- cubic SrTiO$_{3}$, under uniaxial strain of -1.5% in the [111] direction: MACE-MPA-0 (machine-learned potential) E$_{strained}$ − E$_{unstrained}$ 2.401 meV/atom, tension-positive uniaxial stress -4.181 GPa
- Sn3Si5 (Cmm2), +2% uniaxial strain along [100], other dimensions held: GFN1-xTB (tight binding) E$_{strained}$ − E$_{unstrained}$ 4.773 meV/atom, tension-positive uniaxial stress 3.105 GPa
- PbCdS$_{2}$O$_{6}$ (No. 6), uniaxially strained by +3% along [001], zero transverse strain: LDA E$_{strained}$ − E$_{unstrained}$ 3.515 meV/atom, tension-positive uniaxial stress 2.855 GPa
- CsSnBrI$_{2}$ perovskite (No. 123), (001) in-plane biaxial strain of +1.5%: PET-OMAD-S (machine-learned potential) E$_{strained}$ − E$_{unstrained}$ 2.600 meV/atom, mean biaxial stress (tension positive) 0.615 GPa
- ordered W$_{0.5}$Mo$_{1.5}$N (No. 44), (100) in-plane biaxial strain of +1.6%: PET-OMat-S (machine-learned potential) E$_{strained}$ − E$_{unstrained}$ 12.22 meV/atom, mean biaxial stress (tension positive) 9.472 GPa
- TiGeO$_{4}$ (No. 65), (100) in-plane biaxial strain of +1%: PBE+U E$_{strained}$ − E$_{unstrained}$ 3.340 meV/atom, mean biaxial stress (tension positive) 5.015 GPa
- strontium ruthenium titanium oxide (Sr$_{2}$RuTiO$_{6}$) (No. 123), (001) in-plane biaxial strain of +1.6%, no out-of-plane cell relaxation: MACE-MPA-0 (machine-learned potential) E$_{strained}$ − E$_{unstrained}$ 7.150 meV/atom, mean biaxial stress (tension positive) 5.511 GPa
- cobalt nickel silicide (CoNiSi$_{4}$) (No. 166), under uniaxial strain of +1.5% in the [11$\bar{2}$0] direction: r²SCAN (remark: doubtful: it includes the strain energy of another functional's geometry) E$_{strained}$ − E$_{unstrained}$ 4.685 meV/atom
- Ni9Sn2Sb (I4/mmm), -1.5% uniaxial strain along [100]: PBE E$_{strained}$ − E$_{unstrained}$ 1.119 meV/atom, tension-positive uniaxial stress -1.766 GPa
- ZrMoS4 (P-6m2), +1.5% uniaxial strain along [11-20]: PBE+D3(BJ) E$_{strained}$ − E$_{unstrained}$ 1.613 meV/atom, tension-positive uniaxial stress 1.929 GPa
- HfZrSi2O8 (I-4m2), +0.5% biaxial strain in the (110) plane: PET-OMat-S (machine-learned potential) E$_{strained}$ − E$_{unstrained}$ 0.544 meV/atom, mean biaxial stress (tension positive) 1.571 GPa
- WSSe (No. 164), (0001) in-plane biaxial strain of +3%, no out-of-plane cell relaxation: PET-OMat-S+D3(BJ) (machine-learned potential) E$_{strained}$ − E$_{unstrained}$ 26.01 meV/atom, mean biaxial stress (tension positive) 6.976 GPa
- ordered Sn$_{0.1}$Si$_{0.4}$Ge$_{0.5}$ (No. 44), (001) in-plane biaxial strain of +1%: PBEsol E$_{strained}$ − E$_{unstrained}$ 1.601 meV/atom, mean biaxial stress (tension positive) 1.249 GPa
- GaAl$_{2}$PAs$_{2}$ (No. 119), (001) in-plane biaxial strain of +3%: PBE+D3(BJ) E$_{strained}$ − E$_{unstrained}$ 13.35 meV/atom, mean biaxial stress (tension positive) 3.147 GPa
- Ga$_{6}$AlP$_{2}$As$_{5}$ (No. 160), under uniaxial strain of -1% in the [0001] direction: SevenNet-0 (machine-learned potential) E$_{strained}$ − E$_{unstrained}$ 0.651 meV/atom, tension-positive uniaxial stress -0.904 GPa
- Fe-Co-Pt compound Fe$_{6}$CoPt (No. 123), under uniaxial strain of -2% in the [110] direction: MACE-MPA-0 (machine-learned potential) E$_{strained}$ − E$_{unstrained}$ 2.075 meV/atom, tension-positive uniaxial stress -2.752 GPa
- zinc tungsten oxide (Zn$_{4}$WO$_{7}$) (No. 216), (111) in-plane biaxial strain of +2%: PBE (remark: doubtful: it includes the strain energy of another functional's geometry) E$_{strained}$ − E$_{unstrained}$ -15.53 meV/atom
- TiSn$_{3}$S$_{4}$Se$_{4}$ (No. 12), under uniaxial strain of -2.4% in the [001] direction: r²SCAN E$_{strained}$ − E$_{unstrained}$ 4.036 meV/atom, tension-positive uniaxial stress -2.121 GPa
- vanadium ruthenium oxide (VRuO$_{4}$) (No. 65), under uniaxial strain of -2.4% in the [001] direction: CHGNet 0.3.0 (machine-learned potential) (remark: doubtful: it relaxed to a cell whose proportions differ from the given one's by over 8%) E$_{strained}$ − E$_{unstrained}$ 2.167 meV/atom, tension-positive uniaxial stress -1.891 GPa
- ordered Hg$_{0.25}$Zn$_{0.75}$S$_{0.75}$Te$_{0.25}$ (No. 8), under uniaxial strain of -0.75% in the [001] direction: LDA (remark: doubtful: it includes the strain energy of another functional's geometry) E$_{strained}$ − E$_{unstrained}$ -0.346 meV/atom
- β-GaN, under uniaxial strain of +0.75% in the [111] direction: LDA E$_{strained}$ − E$_{unstrained}$ 0.650 meV/atom, tension-positive uniaxial stress 2.768 GPa
- AgCoO2 (R-3m), +4.5% shear strain between [0001] and [11-20]: PBEsol E$_{strained}$ − E$_{unstrained}$ 1.561 meV/atom, σ$_{shear}$ 1.042 GPa
- Mn-Hg-Sn compound Mn$_{2}$HgSn (No. 47), (100) in-plane biaxial strain of +4.5%, no out-of-plane cell relaxation: MACE-MPA-0 (machine-learned potential) E$_{strained}$ − E$_{unstrained}$ 25.35 meV/atom, mean biaxial stress (tension positive) 4.607 GPa
- gallium aluminum oxide (GaAlO$_{3}$) (No. 8), (001) in-plane biaxial strain of -1%: SevenNet-0+D3(BJ) (machine-learned potential) E$_{strained}$ − E$_{unstrained}$ 2.040 meV/atom, mean biaxial stress (tension positive) -3.258 GPa